Computed values

We ran r2SCAN-D4//rev-vdW-DF2 on solid Co(C9H18N)4 (C9H18N has SMILES CC(C)(C)C(=[N-])C(C)(C)C) (molecular crystal, space group P-1, 2 formula units per primitive cell) (remark: the same calculation in rev-vdW-DF2 missed its lab check on differences between like compounds; the functionals differ unusually, so an electronic state is unsure) and found that its vibrationless sublimation energy Δ_subE at 0 K is 136.2 kJ mol⁻¹, its ΔH_subl at 298 K (est., static energy less 2RT) is 131.2 kJ mol⁻¹ and its D4 dispersion contribution to the static sublimation energy is 110.2 kJ mol⁻¹.
When solid Mg(C11H25N2Si)2 (C11H25N2Si has SMILES CC(C)[N-][Si](C)(C)CN1CCCCC1) (molecular crystal, space group P21/c, 4 formula units per primitive cell) is calculated with r2SCAN+rVV10//rev-vdW-DF2 (remark: the same calculation in rev-vdW-DF2 missed its lab check on differences between like compounds), the vibrationless sublimation energy Δ_subE at 0 K is 148.8 kJ mol⁻¹ and the ΔH_subl at 298 K (est., static energy less 2RT) is 143.8 kJ mol⁻¹.
When the sublimation 1/2 Mg2(C10H18N2P)4(s) → MgC20H36N4P2(g) (C10H18N2P has SMILES CC(C)(C)c1n[n-]c(C(C)(C)C)p1) (molecular crystal, space group P21/c, 2 formula units per primitive cell, an ordered model of a disordered crystal) is calculated with rev-vdW-DF2 (remark: this method missed its lab check on differences between like compounds; this functional's sublimation energies depend on the pseudopotentials), the vibrationless sublimation energy Δ_subE at 0 K is 221.6 kJ mol⁻¹ and the ΔH_subl at 298 K (est., static energy less 2RT) is 216.6 kJ mol⁻¹.
We ran r2SCAN-D4//rev-vdW-DF2 on solid Mn(hfac)2(H2O)2 (molecular crystal, space group C2/c, 2 formula units per primitive cell, an ordered model of a disordered crystal) (remark: the same calculation in rev-vdW-DF2 missed its lab check on differences between like compounds) and found that its vibrationless sublimation energy Δ_subE at 0 K is 184.2 kJ mol⁻¹, its ΔH_subl at 298 K (est., static energy less 2RT) is 179.3 kJ mol⁻¹ and its D4 dispersion contribution to the static sublimation energy is 63.6 kJ mol⁻¹.
When solid Nb2Sr(dmae)2(C2H6O)2(OEt)10 (C2H6O has SMILES CCO) (molecular crystal, space group Pbcn, 4 formula units per primitive cell, an ordered model of a disordered crystal) is calculated with r2SCAN+rVV10//rev-vdW-DF2 (remark: the same calculation in rev-vdW-DF2 missed its lab check on differences between like compounds), the vibrationless sublimation energy Δ_subE at 0 K is 196.7 kJ mol⁻¹ and the ΔH_subl at 298 K (est., static energy less 2RT) is 191.7 kJ mol⁻¹.
We ran PBE0-D4//rev-vdW-DF2 on solid Fe(C11H16BO2)(C5H5) (C11H16BO2 has SMILES CC1(C)OB([c-]2cccc2)OC1(C)C) (molecular crystal, space group P21/c, 4 formula units per primitive cell) (remark: the same calculation in rev-vdW-DF2 missed its lab check on differences between like compounds) and found that its vibrationless sublimation energy Δ_subE at 0 K is 106.5 kJ mol⁻¹, its ΔH_subl at 298 K (est., static energy less 2RT) is 101.6 kJ mol⁻¹ and its D4 dispersion contribution to the static sublimation energy is 115.0 kJ mol⁻¹.
When solid Sr(C12H26O6)(hfac)2 (C12H26O6 has SMILES COCCOCCOCCOCCOCCOC) (molecular crystal, space group C2/c, 4 formula units per primitive cell, hypothetical packing copied from the Ba analogue) is calculated with r2SCAN+rVV10//rev-vdW-DF2 (remark: the same calculation in rev-vdW-DF2 missed its lab check on differences between like compounds), the vibrationless sublimation energy Δ_subE at 0 K is 171.7 kJ mol⁻¹ and the ΔH_subl at 298 K (est., static energy less 2RT) is 166.7 kJ mol⁻¹.
We ran r2SCAN+rVV10//rev-vdW-DF2 on solid C8H20Sb2 (SMILES C[CH2][Sb]([CH2]C)[Sb]([CH2]C)[CH2]C) (molecular crystal, space group P21/c, 4 formula units per primitive cell) (remark: the same calculation in rev-vdW-DF2 missed its lab check on differences between like compounds; the crystal's bond lengths may be wrong, to judge by measurements; the crystal's structure is less sure, from a coarse mesh) and found that its vibrationless sublimation energy Δ_subE at 0 K is 112.1 kJ mol⁻¹ and its solid-to-gas enthalpy change at 298 K is 109.8 kJ mol⁻¹.